Relaxed structures from a DFT study of the asymmetric 24.7° tilt grain boundary about [110], (-6 6 5)/(-7 7 1) in fcc Cu

They can include metastable forms and reference structures, such as a clean host or a free molecule. Learned potentials proposed many of the starting structures, and made any amorphous part.

A form of the boundary (Cu362), relaxed in r2SCAN:
362
Lattice="5.0567 0 0.004 0 25.0293 0.0055 2.5357 -4.4856 33.235" pbc="T T T"
Cu 0 12.515 0
Cu 1.265 10.338 0.237
Cu 3.793 10.338 0.237
Cu 2.529 8.155 0.432
Cu 5.057 8.155 0.431
Cu 1.265 5.972 0.598
Cu 3.793 5.972 0.598
Cu 2.529 3.774 0.746
Cu 5.058 3.774 0.746
Cu 1.265 1.564 0.899
Cu 3.793 1.564 0.899
Cu 2.529 24.372 1.062
Cu 5.057 24.372 1.062
Cu 1.265 22.164 1.242
Cu 3.793 22.164 1.242
Cu 2.529 19.973 1.415
Cu 5.058 19.973 1.415
Cu 1.265 17.793 1.585
Cu 3.793 17.793 1.585
Cu 2.529 15.6 1.756
Cu 5.058 15.6 1.756
Cu 1.266 13.405 1.971
Cu 3.794 13.405 1.971
Cu 2.53 11.235 2.235
Cu 5.059 11.235 2.235
Cu 1.266 9.059 2.449
Cu 3.795 9.059 2.449
Cu 2.531 6.883 2.625
Cu 5.059 6.883 2.625
Cu 1.266 4.685 2.744
Cu 3.795 4.685 2.744
Cu 2.53 2.467 2.871
Cu 5.059 2.467 2.871
Cu 1.266 0.245 3.017
Cu 3.794 0.245 3.017
Cu 2.53 23.072 3.215
Cu 5.058 23.072 3.215
Cu 1.265 20.885 3.422
Cu 3.794 20.885 3.422
Cu 2.53 18.722 3.611
Cu 5.058 18.722 3.611
Cu 1.265 16.532 3.748
Cu 3.794 16.532 3.748
Cu 2.53 14.311 3.924
Cu 5.059 14.311 3.924
Cu 1.267 12.136 4.227
Cu 3.795 12.136 4.227
Cu 2.531 9.95 4.464
Cu 5.059 9.95 4.464
Cu 1.267 7.788 4.671
Cu 3.795 7.788 4.671
Cu 1.266 3.376 4.848
Cu 3.795 3.376 4.848
Cu 2.531 5.572 4.762
Cu 5.059 5.572 4.762
Cu 2.531 1.13 4.967
Cu 5.059 1.13 4.967
Cu 1.266 23.975 5.177
Cu 3.795 23.975 5.177
Cu 2.53 21.785 5.404
Cu 5.059 21.785 5.404
Cu 1.266 19.628 5.668
Cu 3.795 19.628 5.668
Cu 1.268 15.238 5.85
Cu 3.796 15.237 5.85
Cu 2.53 17.487 5.766
Cu 5.058 17.487 5.766
Cu 2.532 13.109 6.193
Cu 5.06 13.109 6.193
Cu 1.268 10.854 6.436
Cu 3.796 10.854 6.436
Cu 1.269 6.452 6.757
Cu 3.797 6.452 6.757
Cu 2.534 8.644 6.781
Cu 5.062 8.644 6.781
Cu 1.268 2.038 6.878
Cu 3.796 2.038 6.878
Cu 2.532 4.185 6.916
Cu 5.06 4.185 6.916
Cu 2.531 -0.184 7.17
Cu 5.06 -0.184 7.17
Cu 1.267 22.706 7.352
Cu 3.796 22.706 7.352
Cu 2.534 16.137 7.728
Cu 5.063 16.137 7.728
Cu 2.533 20.501 7.679
Cu 5.061 20.501 7.679
Cu 1.268 18.318 7.996
Cu 3.797 18.318 8
Cu 2.533 11.94 8.312
Cu 5.062 11.94 8.312
Cu 1.27 14.075 8.288
Cu 3.798 14.075 8.288
Cu 2.534 5.738 8.736
Cu 5.062 5.739 8.736
Cu 1.274 9.729 8.724
Cu 3.802 9.729 8.724
Cu 2.533 1.56 8.855
Cu 5.061 1.56 8.855
Cu 1.268 3.677 9.282
Cu 3.797 3.677 9.282
Cu 1.269 -0.544 9.416
Cu 3.797 -0.544 9.416
Cu 2.531 22.338 9.421
Cu 5.06 22.338 9.421
Cu 1.272 16.356 9.736
Cu 3.8 16.356 9.736
Cu 2.54 7.825 9.795
Cu 5.069 7.825 9.795
Cu 1.272 20.081 9.87
Cu 3.801 20.082 9.871
Cu 2.541 11.056 10.472
Cu 5.069 11.056 10.472
Cu 2.538 14.34 10.538
Cu 5.066 14.34 10.537
Cu 1.269 1.727 10.853
Cu 3.798 1.727 10.853
Cu 1.273 5.695 10.869
Cu 3.801 5.695 10.869
Cu 2.539 18.11 10.92
Cu 5.067 18.11 10.92
Cu 1.276 9.167 11.423
Cu 3.804 9.167 11.423
Cu 2.536 -0.253 11.645
Cu 5.065 -0.254 11.644
Cu 2.541 21.461 11.577
Cu 5.069 21.461 11.577
Cu 2.538 3.651 11.833
Cu 5.066 3.651 11.833
Cu 1.276 12.651 11.843
Cu 3.804 12.651 11.843
Cu 1.277 16.103 12.109
Cu 3.806 16.103 12.11
Cu 2.54 7.225 12.382
Cu 5.068 7.225 12.382
Cu 1.277 19.562 12.509
Cu 3.805 19.562 12.509
Cu 2.541 10.755 12.928
Cu 5.069 10.754 12.928
Cu 1.276 23.081 12.913
Cu 3.805 23.081 12.913
Cu 1.28 1.642 13.175
Cu 3.809 1.643 13.175
Cu 2.542 14.267 13.232
Cu 5.07 14.267 13.232
Cu 1.277 5.251 13.369
Cu 3.805 5.251 13.369
Cu 2.542 17.695 13.569
Cu 5.07 17.695 13.569
Cu 1.277 8.806 13.903
Cu 3.806 8.806 13.903
Cu 2.542 21.188 14.016
Cu 5.07 21.188 14.016
Cu 2.544 -0.241 14.236
Cu 5.072 -0.241 14.236
Cu 1.278 12.386 14.364
Cu 3.807 12.386 14.364
Cu 2.544 3.358 14.468
Cu 5.072 3.358 14.468
Cu 1.279 15.854 14.703
Cu 3.807 15.854 14.703
Cu 2.543 6.857 14.885
Cu 5.072 6.857 14.885
Cu 1.279 19.295 15.057
Cu 3.807 19.295 15.057
Cu 2.544 10.439 15.386
Cu 5.072 10.439 15.386
Cu 1.28 22.894 15.387
Cu 3.808 22.894 15.387
Cu 1.281 1.467 15.644
Cu 3.809 1.467 15.644
Cu 2.544 13.994 15.815
Cu 5.072 13.994 15.815
Cu 1.281 4.961 15.938
Cu 3.809 4.961 15.938
Cu 2.544 17.441 16.176
Cu 5.073 17.441 16.176
Cu 1.281 8.478 16.376
Cu 3.809 8.478 16.376
Cu 2.545 20.973 16.491
Cu 5.073 20.973 16.491
Cu 2.546 -0.422 16.743
Cu 5.074 -0.422 16.743
Cu 3.809 12.073 16.858
Cu 6.338 12.073 16.858
Cu 2.546 3.11 17.058
Cu 5.075 3.11 17.058
Cu 3.81 15.59 17.296
Cu 6.338 15.59 17.296
Cu 2.546 6.557 17.419
Cu 5.075 6.557 17.419
Cu 3.81 19.084 17.59
Cu 6.338 19.084 17.59
Cu 3.811 -2.343 17.847
Cu 6.339 -2.343 17.847
Cu 2.547 10.112 17.848
Cu 5.075 10.112 17.848
Cu 3.811 1.256 18.177
Cu 6.34 1.256 18.177
Cu 2.547 13.694 18.349
Cu 5.075 13.694 18.349
Cu 3.812 4.697 18.531
Cu 6.34 4.697 18.531
Cu 2.546 17.193 18.766
Cu 5.075 17.193 18.766
Cu 3.812 8.165 18.87
Cu 6.34 8.165 18.87
Cu 2.547 20.792 18.998
Cu 5.075 20.792 18.998
Cu 2.548 -0.637 19.218
Cu 5.077 -0.637 19.218
Cu 3.813 11.745 19.331
Cu 6.341 11.745 19.331
Cu 2.548 2.856 19.665
Cu 5.077 2.856 19.665
Cu 3.813 15.3 19.865
Cu 6.342 15.3 19.865
Cu 2.549 6.284 20.002
Cu 5.077 6.284 20.002
Cu 3.81 18.908 20.059
Cu 6.338 18.908 20.059
Cu 3.814 -2.53 20.321
Cu 6.343 -2.53 20.321
Cu 2.55 9.797 20.306
Cu 5.078 9.796 20.306
Cu 3.814 0.989 20.724
Cu 6.342 0.989 20.725
Cu 2.551 13.326 20.852
Cu 5.079 13.326 20.852
Cu 3.813 4.448 21.124
Cu 6.341 4.448 21.125
Cu 3.815 7.9 21.391
Cu 6.343 7.9 21.391
Cu 2.553 16.9 21.401
Cu 5.081 16.899 21.401
Cu 2.554 20.805 21.589
Cu 5.082 20.804 21.589
Cu 2.549 -0.911 21.657
Cu 5.078 -0.91 21.657
Cu 3.814 11.384 21.811
Cu 6.342 11.384 21.811
Cu 2.552 2.441 22.314
Cu 5.08 2.441 22.314
Cu 3.817 14.856 22.365
Cu 6.346 14.856 22.365
Cu 3.821 18.824 22.381
Cu 6.349 18.824 22.381
Cu 2.553 6.211 22.697
Cu 5.081 6.211 22.696
Cu 2.55 9.495 22.762
Cu 5.078 9.495 22.762
Cu 3.818 0.468 23.363
Cu 6.346 0.47 23.364
Cu 2.55 12.726 23.439
Cu 5.078 12.726 23.439
Cu 3.819 4.195 23.498
Cu 6.347 4.195 23.498
Cu 2.559 -1.787 23.813
Cu 5.088 -1.787 23.813
Cu 3.822 21.095 23.818
Cu 6.35 21.095 23.818
Cu 3.822 16.874 23.952
Cu 6.35 16.874 23.952
Cu 2.557 18.991 24.378
Cu 5.086 18.991 24.379
Cu 3.817 10.822 24.51
Cu 6.345 10.822 24.51
Cu 2.557 14.812 24.498
Cu 5.085 14.813 24.498
Cu 3.821 6.476 24.946
Cu 6.349 6.475 24.946
Cu 2.557 8.611 24.922
Cu 5.086 8.611 24.922
Cu 3.822 2.233 25.234
Cu 6.351 2.233 25.238
Cu 2.556 4.414 25.506
Cu 5.084 4.414 25.506
Cu 2.558 0.05 25.555
Cu 5.086 0.05 25.555
Cu 3.823 -2.155 25.882
Cu 6.352 -2.155 25.882
Cu 2.559 20.735 26.064
Cu 5.087 20.735 26.064
Cu 2.559 16.366 26.318
Cu 5.087 16.366 26.318
Cu 3.823 18.513 26.356
Cu 6.351 18.513 26.356
Cu 2.557 11.907 26.453
Cu 5.085 11.907 26.453
Cu 3.822 14.099 26.477
Cu 6.35 14.099 26.477
Cu 3.823 9.697 26.798
Cu 6.351 9.697 26.798
Cu 2.559 7.442 27.041
Cu 5.087 7.442 27.041
Cu 3.823 5.313 27.384
Cu 6.351 5.313 27.384
Cu 2.561 3.064 27.468
Cu 5.089 3.064 27.468
Cu 3.824 0.923 27.566
Cu 6.353 0.923 27.566
Cu 2.56 -1.234 27.83
Cu 5.088 -1.234 27.83
Cu 3.824 -3.424 28.057
Cu 6.353 -3.424 28.057
Cu 2.56 19.421 28.267
Cu 5.088 19.421 28.267
Cu 3.824 17.175 28.386
Cu 6.352 17.175 28.386
Cu 2.559 14.979 28.472
Cu 5.088 14.979 28.472
Cu 3.824 12.763 28.563
Cu 6.352 12.763 28.563
Cu 2.56 10.601 28.77
Cu 5.088 10.601 28.77
Cu 3.824 8.415 29.007
Cu 6.352 8.415 29.007
Cu 2.56 6.24 29.31
Cu 5.088 6.24 29.31
Cu 3.825 4.019 29.486
Cu 6.354 4.019 29.486
Cu 2.561 1.829 29.623
Cu 5.089 1.828 29.623
Cu 3.825 -0.334 29.812
Cu 6.353 -0.334 29.812
Cu 2.56 -2.521 30.019
Cu 5.089 -2.521 30.019
Cu 3.824 20.306 30.217
Cu 6.353 20.306 30.217
Cu 2.56 18.084 30.363
Cu 5.088 18.084 30.363
Cu 3.824 15.866 30.49
Cu 6.352 15.866 30.49
Cu 2.56 13.668 30.609
Cu 5.088 13.668 30.609
Cu 3.824 11.492 30.785
Cu 6.352 11.492 30.785
Cu 2.56 9.316 30.999
Cu 5.088 9.316 30.999
Cu 3.825 7.146 31.263
Cu 6.353 7.146 31.263
Cu 2.561 4.951 31.478
Cu 5.089 4.951 31.478
Cu 3.825 2.758 31.649
Cu 6.354 2.758 31.649
Cu 2.561 0.578 31.819
Cu 5.09 0.578 31.819
Cu 3.825 -1.613 31.992
Cu 6.354 -1.613 31.992
Cu 2.561 -3.821 32.172
Cu 5.09 -3.821 32.172
Cu 3.825 18.987 32.335
Cu 6.354 18.987 32.335
Cu 2.561 16.777 32.488
Cu 5.09 16.777 32.488
Cu 3.826 14.578 32.636
Cu 6.354 14.579 32.636
Cu 2.561 12.396 32.802
Cu 5.09 12.396 32.802
Cu 3.826 10.213 32.997
Cu 6.354 10.213 32.997
Cu 5.064 8.029 33.235
